Simulation summary

1. monoclinic MgCd₃S₄ in C2/m: SevenNet-l3i5 (machine-learned potential) (remark: without LO-TO splitting) highest Γ-point phonon frequency 261 1/cm
2. Hg7Cu in Fmmm: GGA-PBEsol formation energy per atom 0.1 eV atom⁻¹
3. orthorhombic Mg₂ZnO₃ in Cmc2₁: GGA-PBEsol mean phonon thermal conductivity κph at a temperature of 300 K 26.67 W m-1 K-1, Tr(κL)/3 at 300 K with zero isotopic mass variance 28.28 W m-1 K-1
4. cubic LiScAgAl in F4̄3m: HSE longitudinal acoustic velocity (polycrystalline average) 5.737 km/s, polycrystalline transverse sound velocity 3.437 km/s, elastic Debye temperature θD 440.9 K